Formula & Symmetry & System & Functional & Remark & Result & experiment \\
\hline
indium sulfide (InS) & R3m & N replacing S (N_{S}), under growth conditions most conducive to the defect, on the 3a site at (0, 0, 0.29) & r2SCAN+rVV10 with HSE06 band edges & - & defect formation energy E^f for a mid-gap Fermi level 2.31 eV & - \\
pyrochlore La2Hf2O7 & Fd-3m & interstitial Hf & r2SCAN with HSE06 band edges & further charges may be stable & emission linewidth at 300 K for hole capture by the +3 charge state 0.58 eV & - \\
ordered Cd0.5Zn0.5Se & Cm & Li replacing Cd (Li_{Cd}), site 2a: 0 0 0 & HSE06 hybrid DFT & - & ε(−1/0) − Ev 0.06 eV; Ec − ε(−1/0) 1.79 eV & - \\
Ta1.5Zr1.5AlC2 & P63/mmc & statistically disordered mixed crystal & r2SCAN meta-GGA & - & mean Ta–C NN distance 2.22 Å; mean Zr–C NN distance 2.30 Å & - \\
Ta12O29 & C2/m & (100) surface, ending in half a plane of O over Ta, O (out of TaO), half a plane of O, Ta (out of TaO), O, O, half a plane of O and Ta & r2SCAN meta-GGA & - & Δz of surface O (positive away from the slab center) -0.02 Å & - \\
monoclinic HfO2 & - & vacancy–Al defect pair (V_{O}–Al_{Hf}) & r2SCAN meta-GGA & - & E_bind (Al_{Hf}^0 + V_{O}^+2 → (Al_{Hf}–V_{O})^+2, positive means attraction) 0.89 eV; E_bind (Al_{Hf}^-1 + V_{O}^+2 → (Al_{Hf}–V_{O})^+1, positive means attraction) 1.21 eV; E_bind (Al_{Hf}^-1 + V_{O}^+1 → (Al_{Hf}–V_{O})^0, positive means attraction) 0.58 eV; E_bind (Al_{Hf}^-1 + V_{O}^0 → (Al_{Hf}–V_{O})^-1, positive means attraction) 0.05 eV; E_bind (Al_{Hf}^-1 + V_{O}^-1 → (Al_{Hf}–V_{O})^-2, positive means attraction) -0.22 eV & - \\
gallium telluride (Ga2Te3) & Cc & interstitial Ga (Ga_{i}) & HSE06 hybrid DFT & - & ε(+1/+3) − Ev 0.39 eV; Ec − ε(+1/+3) 0.96 eV; ε(0/+1) − Ev 1.33 eV; Ec − ε(0/+1) 0.02 eV & - \\
calcium indium rhodium oxide (Ca2InRhO6) & P21/c & (10-1) surface, terminated by O over O, O and Ca2InRh, from the bulk band edges & r2SCAN meta-GGA & - & CBM depth below vacuum 5.3 eV & - \\
GaAlTeO6(101) surface & P42nm & terminated by O over Ga, O, O and Te, from the bulk band edges & r2SCAN meta-GGA & - & CBM depth below vacuum 4.8 eV & - \\
molybdenum nitride (MoN) & P63/mmc & (10-11) surface, terminated by half a layer of Mo over Mo and N & r2SCAN meta-GGA & - & E_vac − EF 4.5 eV & MoN (phase not stated): work function = 5.33 eV (capacitor top electrode material) \\
Ruddlesden–Popper BaLa2In2O7 & - & - & r2SCAN with HSE06 band edges & - & p-type doping limit above the VBM 0.81 eV; n-type pinning energy below the conduction band minimum 1.06 eV & - \\
PdSn4 intermetallic & Ccce & (010) surface, terminated by 2 Sn over Pd & r2SCAN meta-GGA & - & E_vac − EF 4.2 eV & - \\